{"compound": "Nb2(PO4)3", "space_group": "No. 15", "system": "V_P×, 8f site at (0.14, 0.11, 0.74), P-rich conditions", "method": "r2SCAN", "formation energy before relaxation [eV]": 11.11}
{"compound": "YFe2B2", "space_group": "No. 139", "system": "V_Y×, in the yttrium-rich limit", "method": "r2SCAN", "formation energy before relaxation [eV]": 4.90, "total moment difference (final − initial) [Bohr magnetons]": 0.9}
{"compound": "Sr4Te3S", "space_group": "No. 13", "system": "V_S×, in the sulfur-rich limit", "method": "r²SCAN+rVV10", "formation energy before relaxation [eV]": 5.33, "total moment difference (final − initial) [Bohr magnetons]": 0.0}
{"compound": "InGaAs2", "space_group": "No. 122", "system": "V_As×, in the arsenic-rich limit", "method": "r²SCAN+rVV10", "formation energy before relaxation [eV]": 3.38}
{"compound": "In3GaP4", "space_group": "No. 215", "system": "V_P×, in the phosphorus-rich limit", "method": "r2SCAN", "formation energy before relaxation [eV]": 3.48, "total moment difference (final − initial) [Bohr magnetons]": 1}
{"compound": "L12 NbRh3", "system": "V_Rh×, in the rhodium-rich limit", "method": "r2SCAN", "formation energy before relaxation [eV]": 2.91, "total moment difference (final − initial) [Bohr magnetons]": 0.0}
{"compound": "MgSnN2", "space_group": "Pna21", "system": "neutral N vacancy, site 4a at 0.09 0.13 0.38, N-rich", "method": "r2SCAN", "formation energy before relaxation [eV]": 2.11}
{"compound": "Y2Pd2In", "space_group": "No. 127", "system": "V_Pd×, in the palladium-rich limit", "method": "r2SCAN", "formation energy before relaxation [eV]": 1.69, "total moment difference (final − initial) [Bohr magnetons]": 0.0}
{"compound": "Y2Cu(SO4)2(TeO3)2", "space_group": "No. 2", "system": "V_Te×, in the tellurium-rich limit", "method": "r2SCAN", "formation energy before relaxation [eV]": 9.13, "total moment difference (final − initial) [Bohr magnetons]": 0.0}
{"compound": "NiPd3Si4", "space_group": "No. 11", "system": "V_Si×, 2e (0.18, 0.25, 0.46), Si-rich environment", "method": "r2SCAN", "formation energy before relaxation [eV]": 0.82, "total moment difference (final − initial) [Bohr magnetons]": 0.0}
{"compound": "ZnCN2", "space_group": "I-42d", "system": "neutral N vacancy, N-rich", "method": "r2SCAN", "formation energy before relaxation [eV]": 4.24, "total moment difference (final − initial) [Bohr magnetons]": 1}
{"compound": "Zn2Sc2O5", "space_group": "No. 160", "system": "V_Zn×, 3a position, fractional coordinates 0, 0, 0, zinc-rich environment", "method": "r2SCAN", "formation energy before relaxation [eV]": 7.10, "total moment difference (final − initial) [Bohr magnetons]": 2}
{"compound": "Sr2Zn2As3", "space_group": "C2/m", "system": "neutral As vacancy, site 4i at 0.43 0 0.38, As-rich", "method": "r2SCAN", "formation energy before relaxation [eV]": 2.02, "total moment difference (final − initial) [Bohr magnetons]": 1}
{"compound": "covellite CuS", "system": "V_Cu×, Wyckoff position 2c at (1/3, 2/3, 0.25), Cu-rich limit", "method": "r2SCAN", "formation energy before relaxation [eV]": 0.93, "total moment difference (final − initial) [Bohr magnetons]": 0.0}
{"compound": "tetragonal PbTiO3", "space_group": "No. 99", "system": "V_O×, Wyckoff position 2c at (0.5, 0, 0.35), O-rich limit", "method": "r2SCAN", "formation energy before relaxation [eV]": 5.56, "total moment difference (final − initial) [Bohr magnetons]": 0.0}
{"compound": "In2TeS2", "space_group": "No. 109", "system": "V_S×, in the sulfur-rich limit", "method": "r²SCAN+rVV10", "formation energy before relaxation [eV]": 2.93, "total moment difference (final − initial) [Bohr magnetons]": 0.0}
{"compound": "Ca6Ni2Ag", "space_group": "No. 71", "system": "V_Ni×, 4g (0, 0.12, 0), nickel-rich growth", "method": "r2SCAN", "formation energy before relaxation [eV]": 0.52, "total moment difference (final − initial) [Bohr magnetons]": 0.0}
{"compound": "Sr2AuN", "space_group": "No. 63", "system": "V_Au×, in the gold-rich limit", "method": "r2SCAN", "formation energy before relaxation [eV]": 0.81, "total moment difference (final − initial) [Bohr magnetons]": 0.0}
{"compound": "CaMn2As2", "space_group": "P-3m1", "system": "neutral As vacancy, As-rich", "method": "r2SCAN", "formation energy before relaxation [eV]": 4.25}
{"compound": "Zr2Ni2In", "space_group": "No. 127", "system": "V_Ni×, in the nickel-rich limit", "method": "r2SCAN", "formation energy before relaxation [eV]": 1.40, "total moment difference (final − initial) [Bohr magnetons]": 0.0}
{"compound": "CaWO4", "space_group": "I41/a", "system": "neutral O vacancy, O-rich", "method": "r2SCAN", "formation energy before relaxation [eV]": 5.93, "total moment difference (final − initial) [Bohr magnetons]": 0.0}
{"compound": "HgCdSe2", "space_group": "No. 31", "system": "V_Cd×, in the cadmium-rich limit", "method": "r²SCAN+rVV10", "formation energy before relaxation [eV]": 3.70, "total moment difference (final − initial) [Bohr magnetons]": 0.0}
{"compound": "CaTi5O11", "space_group": "No. 62", "system": "V_O×, Wyckoff position 4c at (0.42, 0.25, 0.5), O-rich limit", "method": "r2SCAN", "formation energy before relaxation [eV]": 5.86}
{"compound": "NaSmTe2", "space_group": "R-3m", "system": "neutral Sm vacancy, Sm-rich", "method": "r²SCAN+rVV10", "formation energy before relaxation [eV]": 7.70}